Within GGA-PBEsol, an In1 N4 Sc2 Y1(100) slab [I$\bar{4}$m2, No. 119] (9.3 Å slab) is found to have an ionization energy of 3.76 eV. Within LAK, SnGe2SiO8 [P2] is found to have an electron effective mass m* of 0.27 m0. Within PET-MAD-S 1.6 (machine-learned potential), aluminum at the germanium position (AlGe) (site 3 of 6) in Ge6 Si1 [C2/m, No. 12] (substituted fraction x = 1/36) is found to have a substitution energy E$_{sub}$ of -0.01 eV. Within PBE+D3(BJ), phosphorus at the sulfur position (PS) (next to 3 Mo) in Mo1 S4 Sn1 [P$\bar{6}$m2, No. 187] (substituted fraction x = 1/16) is found to have a substitution energy E$_{sub}$ of 1.35 eV. Within r2SCAN meta-GGA, silicon at the arsenic position (SiAs) in ordered NiZnSb$_{0.5}$As$_{0.5}$ [P4mm, No. 99] (substituted fraction x = 1/4) (remark: doubtful: it includes the strain energy of another functional's geometry) is found to have a substitution energy E$_{sub}$ of -0.21 eV. Within GGA-PBE, Mo3 Si2 Zr3 [R32, No. 155] (-2% in-plane biaxial strain, (0001)-oriented (pseudocubic {111})) is found to have an electronic density of states near the Fermi level (within about 0.4 eV) of 0.972 states/eV per atom. C54 TiGe$_{2}$ was studied in r2SCAN meta-GGA, where its electronic density of states near the Fermi level (within about 0.2 eV) equals 0.331 states/eV per atom. Within PET-OMat-S (machine-learned potential), NiAs-type PtBi [P6$_{3}$/mmc, No. 194] is found to have an E$_{form}$ of -0.26 eV per atom. CsK3Li2La2Cl12 [P-4m2] was studied in GGA-PBE, where its E$_{form}$ equals -2.12 eV per atom. Within GGA-PBEsol, the (001) surface of rutile GeO2 [P42/mnm] (11.6 Å film) is found to have an ionization energy of 6.93 eV. Within r2SCAN meta-GGA, FeCoAl2 [Fm-3m] (remark: doubtful) is found to have an electronic density of states near the Fermi level (within about 0.4 eV) of 0.566 states/eV per atom. Within GGA-PBEsol, GaAlPSb [P3m1] (remark: without LO-TO splitting) is found to have a highest optical phonon frequency at Γ of 417 cm^-1.